Calculations on Na2HfTeO6 [No. 148] with HSE06 yield an E_form of -2.11 eV per atom.
Calculations on 2H-VSe2 [P63/mmc] with PET-OMat-S (machine-learned potential) (remark: doubtful: it includes the strain energy of another functional's geometry) yield an E_form of -0.70 eV per atom.
With rev-vdW-DF2, we obtain for Hf2PtS4Se2 [No. 156] an E_form of -1.28 eV per atom.
With rVV10, we obtain for TaVGe [Imma] (remark: doubtful: it includes the strain energy of another functional's geometry) an E_form of -0.16 eV per atom.
With r2SCAN+SOC, we obtain for TlIn4Br3I2 [No. 12] (remark: doubtful: it includes the strain energy of another functional's geometry) an E_form of -0.75 eV per atom.
With LDA, we obtain for ScNi4Cu [No. 216] an E_form of -0.34 eV per atom.
With r2SCAN, we obtain for Mg2RuIn2Ga [No. 12] an E_form of -0.12 eV per atom.
Calculations on Mg4HgSeTe4 [No. 44] with HSE06 yield an E_form of -0.92 eV per atom.
With BLYP, we obtain for Ba2LaFeO6 [No. 225] (remark: not the ground state) an E_form of -2.70 eV per atom.
Calculations on TiCu2 [No. 63] with LDA (remark: doubtful: it includes the strain energy of another functional's geometry) yield an E_form of -0.12 eV per atom.
With vdW-DF2, we obtain for LaCuOS (lanthanum copper oxysulfide) [No. 67] an E_form of -2.34 eV per atom.
With SevenNet-0 (machine-learned potential), we obtain for VMoC2 [No. 160] an E_form of -0.26 eV per atom.
With PBEsol, we obtain for TaNiAl2 [No. 123] an E_form of -0.46 eV per atom.
With HSE06, we obtain for ScMgPd6 [No. 123] (remark: doubtful: it includes the strain energy of another functional's geometry) an E_form of -0.81 eV per atom.
Calculations on Mg2Hg2TeSe3 [Cm] with r2SCAN yield an E_form of -0.78 eV per atom.
Calculations on CdZn3O4 [R3m] with HSE06 (remark: doubtful: it includes the strain energy of another functional's geometry) yield an E_form of -1.36 eV per atom.
With RPA@r2SCAN, we obtain for NiAl (nickel monoaluminide) [No. 198] an E_form of -0.56 eV per atom. When NiAl (CsCl type, Pm-3m) is measured, the formation enthalpy is -28.3 kcal/mol, or -0.614 eV/atom (298 K).
With LDA, we obtain for TiPd [No. 123] (remark: doubtful: it includes the strain energy of another functional's geometry) an E_form of -0.52 eV per atom.
With PBEsol, we obtain for Sr2Mg2Zn3AgSi4 [No. 8] an E_form of -0.27 eV per atom.
Calculations on In4AlP2N3 [Imm2] with PBEsol yield an E_form of -0.12 eV per atom.
Calculations on CdGaSbTe [No. 160] with r2SCAN yield an E_form of -0.35 eV per atom.
With r2SCAN+rVV10, we obtain for CaPd2PGe [No. 107] an E_form of -0.84 eV per atom.
With r2SCAN, we obtain for GaAsO4 [F-43m] an E_form of -1.52 eV per atom. Experiment gives GaAsO4 (P3121) a formation enthalpy of -240.6 kcal/mol, or -1.739 eV/atom (298 K).
Calculations on NbReSe2Te2 [No. 156] with HSE06 (remark: doubtful: it includes the strain energy of another functional's geometry) yield an E_form of -0.39 eV per atom.